Simulation summary

r2SCAN gives Sc3Y2GaN6 (space group No. 156) (remark: doubtful: two programs disagree under PBEsol) an electron effective mass m* of 0.55 mₑ. r2SCAN gives LiCu2VSeS3 (space group No. 8) (remark: doubtful) an electron effective mass m* of 2.91 mₑ. HSE06 gives Ba4N2FBr (space group No. 166) an electron effective mass m* of 0.60 mₑ. r2SCAN gives K2HfF4Cl2 (space group C2/m) (remark: doubtful: two programs disagree under PBEsol) an electron effective mass m* of 3.53 mₑ.